compound & symmetry & case & method & remark & top zone-centre optical mode [1/cm] \\
\hline
HgGaBr$_{4}$ & No. 2 & pressurized to 6 GPa & r2SCAN+D3(BJ) & without LO-TO splitting & 311 \\